Calculated properties

r²SCAN predicts that tetragonal Sn2Ni9Sb (P4/mmm) has a R at λ = 450 nm of 48 %, a R at λ = 550 nm of 62 %, a R at λ = 633 nm of 68 % and a R at λ = 650 nm of 69 %.
r²SCAN+rVV10 predicts that triclinic UTlH2Cl8 (P-1) has a mean Bader charge on thallium atoms of 0.80 e, a mean Bader charge on uranium atoms of 2.50 e, a mean Bader charge on hydrogen atoms of 0.36 e and a mean Bader charge on chlorine atoms of -0.50 e.